Calculated properties

Crystal	Symmetry	Case	Theory	Remark	Result
α-quartz silicon(IV) oxide	P3221	complex of arsenic on the silicon site and phosphorus on the silicon site (As_Si–P_Si), charge -1, spin 1/2, about C1 symmetry, nucleus: Si with 4 O at 1.59 to 1.63 Å, 3.11 Å from the atom with the most spin	r²SCAN on HSE06 geometries	this charge is never the stable one	Voronoi spin population of the atom 0.005 electrons
the reaction Rh(EtCp)(cod)* → Rh(cyclo[CH2CH2CHCHCH2CHCHCH])(EtCp)* + H* on Rh(211)	-	cod: 1,5-cyclooctadiene	RPBE//rev-vdW-DF2	the barrier may be far too high, as the path may not begin at the reactant's lowest pose; the reactant is unbound in this method, so this means little	activation energy (Ea) relative to the adsorbed reactant state 1.12 eV
subsurface interstitial O under the Ru(0001) surface	-	1.7 O atoms/nm², most stable site up to 2.15 Å deep	rev-vdW-DF2	-	greatest distance moved by a host atom 0.75 angstrom; elastic energy of the host crystal 2.30 eV
gas-phase ion-pair formation e⁻ + RuMeF3 → RuF3⁻ + CH3⁺ + e⁻	-	-	B2GP-PLYP-D3(BJ)//ωB97X-D3(BJ)	not checked against measurements; a ground state's spin is unsure	thermodynamic threshold energy at 0 K 8.81 eV
Si0.5Ge0.5(100)-(2×1) with one Cl per dimer atom	-	etch step (*Ge)2GeCl2 → the surface without it + GeCl2(g) (GeCl2 leaving; once the site has reacted with 1 Cl2), at a site where one Ge atom starts bonded to Cl at 2.14, Cl at 2.25, Ge at 2.43, Ge at 2.53 Å, 1.22 nm² cell	transition-state theory on r²SCAN+rVV10	this method missed its lab check on barriers; a lower path may exist; includes the strain of a crowded layer; one random arrangement of the alloy	common logarithm of k in s⁻¹ from the starting state of the path, 25 °C -0.6; common logarithm of k in s⁻¹ from the starting state of the path, 250 °C 5.6; common logarithm of k in s⁻¹ from the starting state of the path, 600 °C 8.9
c-elemental silicon	-	complex of a substitutional silver dopant and interstitial hydrogen (Ag_Si–H_i), total spin moment of 2 μB in the 0 charge state and 1 μB in the -1 charge state	r²SCAN + one-dimensional multiphonon theory with HSE06 coupling	the spin is unsure; from an extrapolated curve; such values missed their lab check badly, and real capture can be far faster	direct non-radiative multiphonon capture cross-section for electrons at 300 K, defect initially in charge state 0 9.9e-17 cm²
HCl adsorbed on CoSi(100) exposing both Co and Si atoms	-	-	r²SCAN+rVV10//rev-vdW-DF2	the same calculation in rev-vdW-DF2 missed its lab check; the slab's lower magnetic state isn't used	E_ads (negative if bound) -0.57 eV
Al	Fm-3m	O-S pair (interstitial O and S off-centre on a vacant Al site), 108-site supercell, 2.94 Å apart, sharing 1 host neighbour, O beside 4 Al, S beside 3 Al	r2SCAN	not checked against measurements; may include binding to the vacancy beside S	E_bind (> 0 attractive, < 0 repulsive) 0.269 eV
underdense amorphous InGaZnO4 of density 5.24 g/cm³	-	Ga atom (with a share of the trapped electrons; neighbours O at 1.86, 1.87 and 1.92 Å; nearest metal Ga at 2.44 Å; 1.45 Å from the defect) at an O vacancy (charge 0; the missing O was bonded to 2 Ga and 1 Zn; nearest metals Ga at 1.5 Å, Ga at 1.6 Å, Zn at 1.9 Å, Zn at 3.1 Å and Ga at 3.7 Å)	r²SCAN ΔSCF	not checked against measurements; a learned potential made the glass	Ga 2p XPS binding energy shift vs. the mean over Ga atoms in the defect-free film -0.14 eV
the aqueous reaction H2SO4 + Si(OH)4 → H2O + Si(OH)3(OS(O)2(OH))	-	undissociated molecules at 1 mol/L in pure water, no explicit solvent	ωB97M-V/SMD//B3LYP-D4	checked against only a few measurements	ΔG at 25 °C 14.4 kJ mol⁻¹; electronic energy of reaction -3.3 kJ mol⁻¹
WOI4 adsorbed on Si-terminated tetragonal WSi2(112)	-	-	rev-vdW-DF2	the surface itself rearranges; some starts fell apart, so it may be short-lived	ΔE_ZPE upon adsorption 0.01 eV; net atoms-in-molecules (AIM) charge of the adsorbate -1.37 e; ΔΦ upon adsorption (1 adsorbate per 1.24 nm²) 0.42 eV; largest harmonic frequency of the adsorbed species 590 cm⁻¹
TiSi2	Fddd	O trapped at a vacancy of Si, O next to 1 Si and 2 Ti, including the vacancy's formation, O taken from O2 gas, removed Si referred to the pure element	RPBE on rescaled r²SCAN geometries	not checked against measurements	E_sol (no ZPE) -0.09 eV; ZPE-corrected solution energy (ZPE from r2SCAN) -0.06 eV
hydroxylated monoclinic ZrO2(-111), with 4.5 bridging OH per nm²	-	Zr atom (in C7H12NOZr; bonded to O, N and 5 C, and to 2 O of the surface) of the adsorbed product of the step O-Zr(C5H5)(NMe2)2* + H2O → O-Zr(C5H5)(NMe2)(OH)* + HNMe2 (earlier: ZrCp(NMe2)3 binds at O-H and loses NMe2 as HNMe2), coverage 0.75 per nm²	HSE06 ΔSCF on r²SCAN+rVV10 geometries	not checked against measurements; the product may have lower forms; less sure for a transition metal in a compound	core-level Zr 3d5/2 binding-energy shift (relative to Zr bonded to 3 N and 5 C in gaseous ZrCp(NMe2)3) 0.42 eV
first transition state of Si-O bond breaking in the wet etching of SiO2 by aqueous OH⁻ (cluster model Si(OH)F2-OSiH3)	-	3 further explicit waters, etchant at 1 mol/L, associative path; at this point: Si-O forms and 2 H transfers	ωB97M-V/SMD//B3LYP-D4	-	Wiberg bond index of the Si–O bond to the leaving group 0.72; q_IAO(central Si) 1.99 e; IAO partial charge of the leaving oxygen atom -1.02 e; Wiberg bond order (WBO) of the forming silicon–oxygen bond 0.25
the gas-phase reaction Co(Me-amd)2 → Co + CH3NC(CH3)N(CH3)N(CH3)C(CH3)NCH3	-	Me-amd: N,N'-dimethylacetamidinate	RPBE//PBE0-D3(BJ)	not checked against measurements; a ground state's spin is unsure	298 K enthalpy of reaction 423.1 kJ mol⁻¹
gas-phase reaction CH2CHOH → CH2CHO + H	-	-	r²SCAN+rVV10//PBE0-D3(BJ)	not checked against measurements	298 K enthalpy of reaction 333.5 kJ mol⁻¹